Relaxed structures from a DFT study of the gas-phase ligand exchange MoF5 + BCl3 → MoClF4 + BCl2F

They can include metastable forms and fragments. Learned potentials proposed many of the starting structures.

The products' complex (1 B, 3 Cl, 5 F and 1 Mo atoms, doublet), relaxed in ωB97X-D3(BJ):
10
pbc="F F F"
Mo -0.028 0.697 1.137
F -0.357 1.921 -0.147
F -1.73 1.025 1.827
F 0.718 1.6 2.52
F -0.182 -1.018 1.678
F -0.925 -0.549 -0.784
Cl 2.01 0.223 0.178
B -0.127 -1.08 -1.743
Cl 0.224 -0.11 -3.123
Cl 0.397 -2.709 -1.54

The reactants' complex (1 B, 3 Cl, 5 F and 1 Mo atoms, doublet), relaxed in ωB97X-D3(BJ):
10
pbc="F F F"
Mo 1.419 -0.247 0.229
F 0.847 -0.047 -1.479
F 1.2 -0.034 2.015
F 2.23 1.439 0.15
F 3.029 -1.071 0.055
F 0.556 -1.904 0.344
Cl -3.815 1.329 -0.314
B -2.334 0.441 -0.353
Cl -2.168 -1.053 -1.179
Cl -0.964 1.146 0.531
